First-principles data

interstitially incorporated La in amorphous Nb2O5, defect charge +3, energetically preferred site of each cell, arithmetic mean over cells | r2SCAN meta-GGA (remark: this method missed its lab check; a learned potential made the glass) | minimum interatomic distance to La 2.34 Å